Computed values

compound, space group, case, theory, remark, result
"SiH₂I(ads) → SiH₂(ads) + I(ads) on NiSi(010) (Ni/Si termination, b < a < c)", -, -, optB88-vdW//rev-vdW-DF2, not checked against measurements, ΔrE for separately adsorbed species -0.76 eV
clean Ru(0001), -, "TiCl4 adsorbed on a full inhibitor layer of acetic acid (bound by AcOH → C2H3O2* + ½ H2; 7.6 per nm²), 1.57 nm² surface unit cell", r2SCAN+rVV10, "the adsorbed precursor is ionized, so this holds only at about one per cell", d_min(Cl_molecule–H_inhibitor) 2.97 angstrom; Ti height of the precursor above the pristine layer's top heavy atom 3.7 angstrom; net Bader charge of the adsorbed molecule -0.41 e
wurtzite beryllium monoxide, P6₃mc, Ru_{Be}, r2SCAN, -, minimum Ru–O interatomic distance in charge state 0 2.00 angstrom; displacement of Ru from the lattice site in charge state 0 0.27 angstrom; minimum Ru–O interatomic distance in charge state -1 2.06 angstrom; displacement of Ru from the lattice site in charge state -1 0.04 angstrom; minimum Ru–O interatomic distance in charge state -2 2.00 angstrom; displacement of Ru from the lattice site in charge state -2 0.36 angstrom
SiH₂I₂* on Si-terminated PtSi(011) (setting with b < a < c), -, -, rev-vdW-DF2, -, "adsorption-induced change in zero-point energy 0.01 eV; total net Bader charge summed over the adsorbate atoms 0.10 e; adsorbate-induced work function change, one adsorbate per 1.58 nm² -0.42 eV; ω_max of the adsorbate (harmonic) 2189 cm-1"
the gas-phase dissociative electron attachment e⁻ + SeMe2 → SeMe⁻ + CH3, -, -, r2SCAN-D4//ωB97X-D3(BJ), not checked against measurements, minimum energy thermochemically required for the reaction at 0 K 0.78 eV
Mo(CH₃C(CH₂)(CH₃)N) on the Mo(110) surface, -, -, optB88-vdW//rev-vdW-DF2, the same calculation in rev-vdW-DF2 missed its lab check, "E_f (vs. Mo(s), CH₄(g), NH₃(g), H₂(g)) 2.34 eV"
hydroxylated monoclinic HfO₂ (1̄11) facet with 2.3 terminal OH and 2.3 μ-OH groups per nm², -, "O atom (in H2HfO2; bonded to H and Hf, and to Hf of the surface) of the adsorbed product of the step O-H* + O-Hf(OH)3* → (O)2Hf(OH)2* + H2O (earlier: HfCl4 binds at O-H and loses Cl as HCl, then H2O replaces the grafted group's Cl with OH, releasing HCl (three times)), coverage = 0.76/nm2", PBEsol ΔSCF on r2SCAN+rVV10 geometries, "its lab check passed, but had no case like this; the product may have lower forms", O 1s core-electron binding energy (CEBE) from the adsorbate-free substrate's vacuum level on a scale anchored to one measured line 537.33 eV; O 1s relative binding energy (substrate line set to zero) 1.98 eV
α-cristobalite SiO2(101) with 4.9 single silanols per nm², -, "etch step (*O)3HfF + HF(g) → (*O)2HfF2···*OH (HF adding across the Hf-O back bond; Hf in place of the reacting Si atom), 1.63 nm² cell", HSE06-D3(BJ)//r2SCAN+rVV10 with a ωB97M-V cluster correction, not checked against measurements, energy of adsorption before reaction (negative = favourable) -0.86 eV; product energy relative to the separated reactants -0.87 eV
clean W(110), -, "reaction HfCl4 → HfCl3* + Cl* at a full inhibitor layer of hexafluoroacetylacetone (enol) (bound by Hhfac → C5HO2F6* + ½ H2; 2.0 per nm²), 1.48 nm² surface unit cell", rev-vdW-DF2//r2SCAN+rVV10, not checked against measurements, reaction energy from the separated reactants to the adsorbed products -1.28 eV
"yttrium-doped Hf₀.₅Zr₀.₅O₂, antipolar orthorhombic phase (Pbca), 6.25% of cation sites doped, 1.56% of oxygen sites vacant as compensation", -, "-2% biaxial strain relative to the polar phase's (111) plane, lowest-energy orientation for this phase, one Hf₁₅Zr₁₅Y₂O₆₃ SQS cell", HSE06 on r2SCAN+rVV10 geometries, not checked against measurements, calculated band gap Eg (counting any defect levels) 4.93 eV
amorphous In-Ga-Zn-O (In:Ga:Zn = 4:2:3), -, "O atom (of a hydroxyl; neighbours Ga at 1.95 Å (which has 3 O), Zn at 2.26 Å (4 O), In at 2.35 Å (5 O); H at 1.022 Å; 1.02 Å from the defect) at interstitial H (charge -1; as a hydroxyl; nearest metals Zn at 2.3 Å, Ga at 2.3 Å, Zn at 2.6 Å, Zn at 2.7 Å and In at 2.7 Å)", LAK ΔSCF on r2SCAN geometries, "a learned potential made the glass; metals trap two of the electrons, and in HSE06 such forms are almost never as stable as charge +1; without the cell's charged background, about 0.2 eV higher per unit of positive charge", O 1s core-level binding energy shift relative to the O average in the defect-free film 0.76 eV
β-Si₃N₄ (0001) facet functionalized with NH₂ at 6.0/nm² and NH at 6.0/nm², -, "C atom (in C2H6ClSi; bonded to 3 H and Si; one of 2 alike) of the adsorbed product of the step N-H* + SiMe3Cl → N-SiMe2Cl* + CH4, coverage = 0.67/nm2", r2SCAN ΔSCF on r2SCAN+rVV10 geometries, "its lab check passed, but had no case like this; the product may have lower forms", C 1s core-electron binding energy (CEBE) from the adsorbate-free substrate's vacuum level on a scale anchored to one measured line 288.51 eV
"aqueous cleavage of the Si-Si bond of SiH-Si at a corner of a ten-atom cage cut from silicon and capped with H, as on a (111) face (a cluster model of silicon) by HF", -, "3 additional explicit water molecules, 1 M etchant, associative mechanism", ωB97M-V/SMD//B3LYP-D4, this method missed its lab check, free energy of the pre-reaction complex with respect to the isolated reactants at 25 °C 28.1 kJ/mol; Gibbs energy change at 25 °C on going from the separated reactants to transition state 1 (Si-F formation accompanied by 2 H transfers) 85.4 kJ/mol; free-energy change at 25 °C on going from the separated reactants to the second transition state (in which Si–Si breaks and H is transferred) 124.5 kJ/mol; Gibbs free energy of the product complex relative to the separated reactants at 25 °C -17.0 kJ/mol
silicon dangling bond back-bonded to three silicon atoms near the interface of HfO₂ with Si(001), -, "0.6 Å into the Si from interface 1, the upper (001) face of Si against HfO2, total charge 0, reaction: among the atoms of Si• + HF, a step that breaks Si-Si, Hf-F and O-H and forms Si-F, Si-H and O-Hf", RPBE, "one path at one site in one model; a more direct path may be much lower; an end point may not be fully relaxed; more than one step, with one saddle converged; not checked against measurements", energy at the top of the minimum-energy path relative to the unreacted neutral dangling bond and isolated HF 1.13 eV
3C-carborundum, F4̄3m, "La_{C}, off-centre La configuration with q = +3, phonon–electron scattering omitted", r2SCAN + T-matrix and Boltzmann transport, this method missed its lab check on dopants that give free carriers; the defect's scattering is probably a little low; may not be converged in the phonon mesh, κL at 300 K with 1 × 10¹⁷ defects/cm³ 500 W m-1 K-1; κL at 300 K with 1 × 10¹⁸ defects/cm³ 465 W m-1 K-1; κL at 300 K with 1 × 10¹⁹ defects/cm³ 330 W m-1 K-1; lattice thermal conductivity at 300 K for a defect concentration of 1 × 10²⁰ cm⁻³ 133 W m-1 K-1
Al in place of Zr at the 180° domain wall on (100) in polar orthorhombic (Pca21) ZrO2, -, "with the tetragonal pattern reversed and the polar layers in register, charge -1, defect at (0, 0, 0) of the non-polar parent's cell, one defect per 51 Å² of wall", LDA on r2SCAN+rVV10 geometries, "not checked against measurements; uncorrected for its images' field, which can attract the wall", energy difference between the two domains (absolute value) 0.005 eV
VAl₃ (vanadium trialuminide), I4/mmm, "(211) surface plane, outer planes as cut: Al/V/Al/Al at depths of 0.0/0.4/0.8/1.2 Å, axes: 3.8 × 3.8 × 8.3 Å", optB88-vdW//rev-vdW-DF2, not checked against measurements, work function φ 4.19 eV
the aqueous cleavage of the B-O bond of B(OH)2-OSi(OH)3 (a cluster model of borosilicate glass) by HF2⁻, -, "3 further explicit waters, etchant at 1 mol/L, associative path", r2SCAN-D4/SMD//B3LYP-D4, this method missed its lab check, "free energy of the pre-reaction complex with respect to the isolated reactants at 25 °C -7.2 kJ/mol; ΔG‡(TS1) vs. separated reactants (B–F formation + H transfer, 25 °C) 27.0 kJ/mol; Gibbs free energy at 25 °C of adduct intermediate Int1 referenced to the infinitely separated reactants -4.5 kJ/mol; relative Gibbs energy of TS2 (hydrogen transfer, 25 °C, separated reactants as zero) 1.6 kJ/mol; Gibbs free energy of the second intermediate (adduct) relative to the separated reactants at 25 °C -3.3 kJ/mol; Gibbs free energy of TS3 (B-O bond cleavage and H transfer) relative to the separated reactants at 25 °C 24.2 kJ/mol"
clean GaAs(001)-c(4×4)α, -, "neutral Sb atom on As's site, 1.28 nm² cell", r2SCAN+rVV10, -, mean bond distance from Sb in the top atomic layer to neighbouring host atoms 2.67 angstrom; mean length of the Sb atom's bonds to the host (in the second atomic layer (a fourfold site)) 2.64 Å; mean length of the Sb atom's bonds to the host (in the second atomic layer (a fourfold site next to two anions)) 2.66 Å; mean length of the Sb atom's bonds to the host (in the second atomic layer (a threefold site)) 2.63 Å; mean length of the Sb atom's bonds to the host (in the second atomic layer (a threefold site next to one anion)) 2.65 Å; mean length of the Sb atom's bonds to the host (in the fourth atomic layer) 2.60 Å
the reaction Co(CH3C(O)CHC(CH2)O)* → Co* + CH3C(O)CHC(CH2)O* on Si-terminated CoSi2(111), -, -, harmonic transition-state theory on optB88-vdW//rev-vdW-DF2, "the same calculation in rev-vdW-DF2 missed its lab check on barriers; the saddle has no imaginary mode on a rigid slab; the surface itself rearranges; the barrier may be too low, as DFT didn't follow the whole path", log10 of the forward rate constant in s⁻¹ at 200 °C 6.6; log10 of the forward rate constant in s⁻¹ at 300 °C 7.4; log10 of the forward rate constant in s⁻¹ at 400 °C 8.1; log10 of the backward rate constant in site⁻¹ s⁻¹ at 300 °C and unit coverages 5.4
rutile phase of TiO₂, -, "(100) film strained 25% of the way to the lattice of WO2, space group Pnnm, the ideal rutile cell's axes", LDA, the same calculation in r2SCAN+rVV10 missed its lab check; r2SCAN+rVV10 missed a lab check of how strain shifts anatase's soft mode; undoped rutile TiO2 comes out much too soft, soft-mode frequency along the a axis 140 cm-1; soft-mode frequency ωs in the b direction 126 cm-1; soft-mode wavenumber along c 143 cm-1; soft-mode fraction of the ionic dielectric constant along a 0.97; b-axis soft-mode contribution normalized to the b-axis ionic dielectric constant 0.98; relative contribution of the soft mode to the lattice dielectric constant along c 1
atomic H on I-precovered Rh(111) (3.0 I/nm²), -, 1.01 nm² surface supercell, rev-vdW-DF2, -, total net Bader charge summed over the adsorbate atoms -0.17 e; adsorption-induced work function change 0.01 eV; ω_max of the adsorbate (harmonic) 1102 cm-1
zinc-blende GeSi, F-43m, "Sb on Ge's site, ordered model, charge +1, no free-carrier scattering", r2SCAN + T-matrix and Boltzmann transport, "this method missed its lab check on dopants that give free carriers; the real, disordered material conducts heat much less well", κL at 300 K with 1 × 10¹⁷ defects/cm³ 128 W m-1 K-1; κL at 300 K with 1 × 10¹⁸ defects/cm³ 126 W m-1 K-1; κL at 300 K with 1 × 10¹⁹ defects/cm³ 116 W m-1 K-1; lattice thermal conductivity at 300 K for a defect concentration of 1 × 10²⁰ cm⁻³ 75.0 W m-1 K-1; lattice thermal conductivity (LTC) with 1 × 10^21 defects/cm^3 at T = 300 K 30.9 W m-1 K-1
hexagonal lanthanum sesquioxide, P3̄m1, Kᵢ, r2SCAN with HSE06 band edges, a lower state may be missing; r2SCAN misplaces the host's 4f levels; the host's gap may be too narrow, (+/0) defect level above the top of the valence band 4.96 eV; (+/0) defect level below the bottom of the conduction band 0.32 eV